DFT-PBEsol run on hydroxylated (101) face of α-cristobalite SiO2 with 4.9 OH nm⁻² present as single silanols, band of the Si-O stretch of OH bonded to Si (mixed with the bend of OH bonded to Si; motion of the slab's own bonds; the lower in wavenumber of 2 such; 3 modes per cell) at the reacting site before the step Al-O-H* + HfCl4 → Al-O-HfCl3* + HCl (earlier: AlMe3 monomer binds at O-H and loses Me as CH4, then H2O replaces the grafted group's Me with OH, releasing CH4 (twice)), 1.6 nm² supercell (remark: not checked against measurements) finished: infrared intensity (per cell, field normal to the surface) = 300 km/mol